First-principles data

HSE06 with spin-orbit coupling predicts that K2SnS3 (P-1) has a m*_DOS,e (n side) of 0.46 m0 and a computed smallest vertical gap relative to the band gap E_g of 0.01 eV.